Simulation summary

1. fluorinated rutile SnO2(110), with 4.7 terminal F and 4.7 bridging F per nm², recoil ejection of F from the surface, kick along the outward normal to the F atom, which has 1 F-Sn bond to the surface and is outermost, 1.29 nm² cell at 0 K: DFT-r2SCAN length of its F-Sn bond to the surface (before the kick) 1.91 Å, Bader charge of the kicked F (before the kick) -0.69 e, mean Bader charge of the Sn bonded to it (before the kick) 2.60 e